We ran PET-OMat-S (machine-learned potential) on Be3MgSeTe3 in R3m (-1.6% uniaxial strain along [0001]) and found that its minimum optical phonon frequency ω_min at the Γ point (imaginary modes negative) is 35.94 cm-1. We ran PET-OMAD-S (machine-learned potential) on ordered Sn0.875Si0.125 in I-42m, tetragonal and found that its minimum optical phonon frequency ω_min at the Γ point (imaginary modes negative) is -63.61 cm-1. We ran PET-OMAD-S (machine-learned potential) on Ba2SrIn in P4mm and found that its minimum optical phonon frequency ω_min at the Γ point (imaginary modes negative) is 39.45 cm-1. We ran EAM (force field) on gamma-TiCu in P4/nmm, tetragonal (ε_biax = +2.4% in the (100) plane) and found that its minimum optical phonon frequency ω_min at the Γ point (imaginary modes negative) is 155.7 cm-1. When Cu2ZrAs2 in P-3m1, trigonal is calculated with PET-OMAD-S (machine-learned potential), the minimum optical phonon frequency ω_min at the Γ point (imaginary modes negative) is 75.96 cm-1. We ran PET-MAD-S 1.6 (machine-learned potential) on Mo2AlRh in P4/mmm, tetragonal and found that its minimum optical phonon frequency ω_min at the Γ point (imaginary modes negative) is 121.9 cm-1. We ran HSE03 on In2Al2N3As in Pmm2, orthorhombic and found that its minimum optical phonon frequency ω_min at the Γ point (imaginary modes negative) is 70.32 cm-1. When V3MoSi2Ge2 in Pmm2, orthorhombic is calculated with PBEsol, the minimum optical phonon frequency ω_min at the Γ point (imaginary modes negative) is 106.5 cm-1, the e-ph coupling constant is 0.417 and the electronic mean free path at room temperature is 4.880 nm.